| crystal | case | theory | remark | isotropic hyperfine parameter a for In-115 [MHz] | principal ¹¹⁵In hyperfine coupling constant of least magnitude [MHz] | principal ¹¹⁵In hyperfine coupling constant of intermediate magnitude [MHz] | A$_{max}$(¹¹⁵In) (hyperfine principal value of largest magnitude) [MHz] |
|---|---|---|---|---|---|---|---|
| In-Ga-Zn oxide (amorphous, 1:1:2 metal atomic ratio) | In atom (neighbours O at 2.10, 2.12, 2.23, 2.24 and 2.26 Å; nearest metal Ga at 3.11 Å; 1.98 Å from the defect) at an O vacancy holding one H (charge 0; as H on metal; the missing O was bonded to 1 In, 1 Ga and 2 Zn; nearest metals In at 2.0 Å, In at 2.0 Å, Zn at 2.1 Å, Ga at 2.6 Å and Zn at 3.3 Å) | LAK on r2SCAN geometries | not checked against measurements; a learned potential made the glass; it may ionize in a larger cell; the isotropic part lacks core polarization; this form is never the stable one in HSE06 | 1343 | 1297 | 1305 | 1426 |